Simulation summary

1. (11-20)-oriented ordered Ga0.5Al0.5Bi surface [R3m], 6.7-Å-thick slab: HISS (remark: doubtful) calculated energy band gap 0.3 eV
2. Ag2ZnSiO4 [Pc]: r2SCAN calculated energy band gap 1.0 eV
3. TaNb3Mo [P-1]: HSE06 calculated energy band gap 0.0 eV
4. (001)-oriented MgScNi surface [Cmcm], 7.5-Å-thick slab: HSEsol calculated energy band gap 0.0 eV
5. (100)-oriented BaAu2InBi surface [I-4m2], 9.4-Å-thick slab: HSE06 calculated energy band gap 0.0 eV
6. (110)-oriented HfTiMoPd surface [P4mm], 9.1-Å-thick slab: r²SCAN+rVV10 calculated energy band gap 0.0 eV
7. Mg2Zn4Se5Te [Cm]: HSE06 calculated energy band gap 2.1 eV
8. ordered Mo0.5W1.5CoNi4Cu [I4/mmm]: PBEsol calculated energy band gap 0.0 eV
9. PtCo5Al6 [Cmmm]: HISS calculated energy band gap 0.0 eV
10. TlCoCl3 [P6_3/mmc]: HSE06 (remark: doubtful: the cells may be in different spin or electronic states, so their differences needn't come from the stated change) calculated energy band gap 3.0 eV
11. (001)-oriented Co4Ni surface [Immm], 6.1-Å-thick slab: PBEsol+SOC calculated energy band gap 0.0 eV
12. (010)-oriented Ag2TlAsS4 surface [I222], 13.6-Å-thick slab: HISS (remark: doubtful: the cells may differ in a second way, such as a distortion that only some of them made, so their differences needn't come from the stated change) calculated energy band gap 2.5 eV
13. (001)-oriented Y6Ru5Ag surface [Immm], 21.5-Å-thick slab: TASK calculated energy band gap 0.0 eV
14. (11-20)-oriented Nb2CN surface [P3m1], 7.7-Å-thick slab: HISS calculated energy band gap 0.0 eV
15. LaTiO3 [C2/m]: HSE06 (remark: doubtful) calculated energy band gap 0.3 eV; vs measured: LaTiO3 (phase not stated): band gap 0.2 eV (antiferromagnetic insulating state, below 125 K)
16. (010)-oriented ZnSnPSb surface [Cc], 12.7-Å-thick slab: vdW-DF-C09 calculated energy band gap 0.4 eV
17. (11-20)-oriented Co6PdNi surface [P3m1], 6.3-Å-thick slab: PBEsol calculated energy band gap 0.0 eV
18. (100)-oriented Nb2TiMoC4 surface [I-4m2], 11.0-Å-thick slab: HISS calculated energy band gap 0.0 eV
19. L12 Pd3Cu: HSE06 calculated energy band gap 0.0 eV
20. ZrNbO4 [C2/m]: PBEsol calculated energy band gap 0.0 eV
21. (001)-oriented Au8Cu surface [I4/mmm], 5.9-Å-thick slab: HSE06 calculated energy band gap 0.0 eV
22. (100)-oriented InGa2Sn surface [P4/nmm], 7.4-Å-thick slab: HSE06 calculated energy band gap 0.0 eV
23. MoPd4 [R-3m], (10-11) surface, 9.5 Å film: HSE06 calculated energy band gap 0.0 eV
24. (11-20)-oriented MnPbTeO6 surface [P312], 10.2-Å-thick slab: HSE06 (remark: not the ground state) calculated energy band gap 2.6 eV